First-principles data

Task: estimate the DFT (LDA) result for a 2D sheet of Sn3Se4 (R-3m) (layer count 1) (remark: doubtful).
Answer: density of states within about 0.2 eV of the Fermi level 0.474 states/eV per atom

Q: What does DFT (PBEsol) give for chalcopyrite CdSiAs2 (I-42d)?
A: The hole mass (harmonic mean over directions) is 0.103 m_e, the shear modulus (Hill average) is 32.22 GPa, the Young's modulus (Hill average) is 83.39 GPa, the elastic constant C11 is 100.6 GPa, the elastic constant C12 is 50.95 GPa and the elastic constant C13 is 54.45 GPa.

Q: What does DFT (r2SCAN) give for In substituting for Si in Ti4AuSiN2 (P-6m2) (1 in 4)?
A: The lattice constant a is 3.019 Å, the lattice constant c is 13.27 Å, the mean distance from the doped site to its 12 nearest neighbours is 2.895 Å and the change in volume per atom is 1.863 %.

Task: estimate the PET-OMat-S (machine-learned potential) result for a Cl atom occupying a S lattice site (Cl_S) (next to 2 Ba, 3 K and 1 Th) in K2BaThS4 (P2/m) (1-in-16 replacement).
Answer: substitution energy -0.56 eV

Task: estimate the DFT (r2SCAN) result for Hf6Al2N(111) (Fm-3m) (15.0 Å thick layer).
Answer: density of states within about 0.2 eV of the Fermi level 0.858 states/eV per atom

Q: What does DFT (r2SCAN) give for Ta8CoNi3Al12 (R-3m)?
A: The density of states within about 0.4 eV of the Fermi level is 0.577 states/eV per atom and the energy of mixing from Ta2NiAl3 and Ta2CoAl3 in the R-3m structure is 0.708 meV/atom.

Q: What does DFT (r2SCAN) give for TaMnFeSn (F-43m) (remark: doubtful)?
A: The electron effective mass is 1.61 m_e.

Task: estimate the DFT (PBEsol) result for neutral Li on the Pb site (Li_Pb) (site 1 of 2) in LiFePb2O6 (R3) (supercell size: 40 atoms).
Answer: density of states within about 0.4 eV of the Fermi level 0.271 states/eV per atom, spin polarisation near the Fermi level -73.87 %, net spin moment of the cell 7.47 μB and largest spin moment on one atom 1.704 μB

Q: What does DFT (r2SCAN) give for Ge3Si2 (Imm2)?
A: The volume is 21.6 Å³/atom.

Task: estimate the DFT (r2SCAN) result for the (110) surface of ScHfCoZn (P4mm) (9.0 Å film).
Answer: calculated band gap 0.00 eV

Q: What does rev-vdW-DF2 give for a neutral N vacancy (next to 2 Hf and 4 Ti) in HfTi3C2N2 (Pmmm) (32-atom cell, from the pure elements) (remark: doubtful: it includes the strain energy of another functional's geometry)?
A: The formation energy is 3.24 eV.

Q: What does r2SCAN+D3(BJ) give for a 2D sheet of MgSb2F8 (C2/m) (N = 2 layers)?
A: The electron affinity is 1.48 eV.

Task: estimate the DFT (PBEsol) result for Hf6GeAs2 (P-62m).
Answer: lowest optical phonon at the zone centre (negative if imaginary) 76.55 cm⁻¹

Q: What does r2SCAN+SOC give for a Si atom occupying a Ge lattice site (Si_Ge) in SrCuPtGe2 (I-4m2) (1-in-10 replacement) (remark: doubtful: it includes the strain energy of another functional's geometry)?
A: The substitution energy is -0.24 eV.

Q: What does rVV10 give for InGaSe2 (Pmma)?
A: The formation energy is -0.50 eV/atom.

Q: What does DFT (PBEsol) give for a neutral In-on-Se antisite (next to 2 Cr and 2 In) in CrIn2Se4 (Imma) (28-atom cell, from the pure elements)?
A: The formation energy is 2.06 eV.